rhombohedral SrCa₂Pt₉ in R3̄m by MACE-MPA-0 (machine-learned potential) (remark: without LO-TO splitting) => highest zone-center phonon frequency 198 cm-1
tetragonal Ag₄SeF₂ in I4/mmm by SevenNet-l3i5+D3(BJ) (machine-learned potential) (remark: without LO-TO splitting) => highest zone-center phonon frequency 390 cm-1
rhombohedral W₄Mo₃ in R3̄m, under biaxial strain of +1.2% in the (0001) plane by PBEsol => volume 16 Å³/atom
tetragonal La₃Pt₂O₇ in I4/mmm by r2SCAN => formation energy -2.2 eV/atom